Simulation summary

MgCdPtO4 (Imma) | r²SCAN | m*_DOS (electrons): 0.48 m0 | effective density of states in the conduction band at 300 K: 8.3e+18 cm^-3 | gap to the next-higher conduction band: 0.78 eV | effective mass of a hole (m*h): 2.1 m0 | mh* (DOS): 2.0 m0 | effective density of states in the valence band at 300 K: 7.4e+19 cm^-3